{"formula": "[CdF2(H2O)4] (solvent: water)", "case": "distorted octahedral coordination, spin singlet", "xc": "B3LYP-D4/C-PCM with no outer waters", "O-H bond length of the most positive H [Å]": 0.971, "zero-point energy [kJ/mol]": 257.3, "coordination number of Cd": 6}
{"formula": "[As(C4H3O6)(OH)3]⁻(aq)", "case": "octahedral, singlet, ligand bound by 2 alcohol O and 1 carboxyl O, protonated at carboxyl O; ligand, in any protonation state: L-tartrate", "xc": "B3LYP-D4/C-PCM with no outer waters", "O-H bond length of the most positive H [Å]": 0.972, "zero-point energy [kJ/mol]": 325.4, "coordination number of As": 6}
{"formula": "[Ge(C2H3O2)(OH)5]2- in aqueous media", "case": "octahedral, singlet, ligand bound by 1 carboxyl O; ligand, in any protonation state: acetate", "xc": "B3LYP-D4/C-PCM with no outer waters", "O-H bond length of the most positive H [Å]": 0.968, "zero-point energy [kJ/mol]": 307.9, "coordination number of Ge": 6}
{"formula": "aqueous-phase [Al(CH4N2O)(H2O)5]3+", "case": "octahedral, singlet, ligand bound by 1 carbonyl O; ligand, in any protonation state: urea", "xc": "B3LYP-D4/C-PCM with no outer waters", "O-H bond length of the most positive H [Å]": 0.973, "zero-point energy [kJ/mol]": 507.0, "coordination number of Al": 6}
{"formula": "aqueous [Al(OH)4]⁻", "case": "tetrahedral, singlet", "xc": "B3LYP-D4/C-PCM with no outer waters", "O-H bond length of the most positive H [Å]": 0.967, "zero-point energy [kJ/mol]": 135.2, "harmonic wavenumber of the symmetric stretch of the bonds to Al [cm-1]": 596, "coordination number of Al": 4}
{"formula": "aqueous-phase [Cd(NO3)(H2O)5]+", "case": "distorted pentagonal bipyramidal, singlet, ligand bound by 2 O; ligand, in any protonation state: nitrate", "xc": "B3LYP-D4/C-PCM with no outer waters", "O-H bond length of the most positive H [Å]": 0.972, "zero-point energy [kJ/mol]": 355.2, "coordination number of Cd": 7}
{"formula": "aqueous [Ni(HPO4)(H2O)5]", "case": "octahedral, triplet, ligand bound by 1 phosphoryl O, protonated at phosphoryl O; ligand, in any protonation state: phosphate", "xc": "B3LYP-D4/C-PCM with no outer waters", "O-H bond length of the most positive H [Å]": 0.971, "zero-point energy [kJ/mol]": 397.7, "coordination number of Ni": 6}
{"formula": "aqueous [MnCl2(H2O)4]⁺", "case": "octahedral, quintet", "xc": "B3LYP-D4/C-PCM with no outer waters", "O-H bond length of the most positive H [Å]": 0.973, "zero-point energy [kJ/mol]": 264.4, "coordination number of Mn": 6}
{"formula": "aqueous [Ga(CH3N5)(OH)2(H2O)3]⁺", "case": "octahedral, singlet, ligand bound by 1 ring N, protonated at ring N; ligand, in any protonation state: 5-aminotetrazolate", "xc": "B3LYP-D4/C-PCM with no outer waters", "O-H bond length of the most positive H [Å]": 0.972, "zero-point energy [kJ/mol]": 437.3, "coordination number of Ga": 6}
{"formula": "[Cu(C2H8N2)(OH)] (solvent: water)", "case": "distorted T-shaped, singlet, ligand bound by 2 amine N; ligand, in any protonation state: ethylenediamine", "xc": "B3LYP-D4/C-PCM with no outer waters", "O-H bond length of the most positive H [Å]": 0.967, "zero-point energy [kJ/mol]": 329.4, "coordination number of Cu": 3}
{"formula": "aqueous-phase [Cu(HO2)(H2O)4]+", "case": "square pyramidal, doublet, ligand bound by 1 O, protonated at O; ligand, in any protonation state: peroxide", "xc": "B3LYP-D4/C-PCM with no outer waters", "O-H bond length of the most positive H [Å]": 0.972, "zero-point energy [kJ/mol]": 302.2, "coordination number of Cu": 5}
{"formula": "aqueous-phase [Ni(C7H5N2)(H2O)5]+", "case": "octahedral, triplet, ligand bound by 1 ring N; ligand, in any protonation state: benzimidazole", "xc": "B3LYP-D4/C-PCM with no outer waters", "O-H bond length of the most positive H [Å]": 0.971, "zero-point energy [kJ/mol]": 607.7, "coordination number of Ni": 6}